Computed values

* TiB2 (P6/mmm), interstitial Be: r2SCAN (remark: not checked against measurements; may not be converged with the cell's size; it pushes an atom of B off its site) solution energy (against bulk Be) 6.15 eV